When Ca3PbS4 (P4/mmm) is calculated with PET-OMAD-S (machine-learned potential), the volume is 23 Å³ per atom.

We ran r2SCAN on Pb₃MgS₄ (Amm2) (remark: without LO-TO splitting) and found that its highest zone-center phonon is 312 cm⁻¹.

When V₂Sn (I4/mmm) is calculated with AM05, the formation energy is -0.1 eV per atom.

We ran r2SCAN on MnCo₄Cd₂In (Pmmm) (remark: doubtful) and found that its lowest optical phonon at the zone centre (negative if imaginary) is -192.5 cm⁻¹.

We ran HSE06 on KB₃S₅ (P1) and found that its lowest optical phonon at the zone centre (negative if imaginary) is 63.77 cm⁻¹.

We ran PBEsol on ScSn₃C₃N (Pm) (remark: without LO-TO splitting) and found that its highest zone-center phonon is 644 cm⁻¹.

We ran HSE06 on Cd₅HgO₆ (C2/m) (remark: doubtful) and found that its computed smallest direct gap is 0.325 eV.

When Li₂CaOTe (P4/mmm) is calculated with MS-PBEl, the volume is 18 Å³ per atom.

We ran r2SCAN+rVV10 on Ni₅GeSi (P4/mmm) and found that its formation energy is -0.3 eV per atom.

We ran PBEsol on SiGe₇ (P4̄m2) (ε_[110] = -3%, uniaxial) and found that its energy relative to the unstrained cell is 5.930 meV/atom and its uniaxial stress, positive in tension is -2.626 GPa.

When Al₆ZrSn (Amm2) is calculated with r2SCAN+rVV10 (remark: doubtful), the density of states within about 0.2 eV of the Fermi level is 0.364 states/eV per atom.

When La2BiO2 (I4/mmm) (+2.25% shear strain between [001] and [100]) is calculated with PBEsol, the lowest optical phonon at the zone centre (negative if imaginary) is 60.43 cm⁻¹.